Ti4Mo3Ir (Pmmm) by r2SCAN meta-GGA => DOS at the Fermi level 1.11 per eV per atom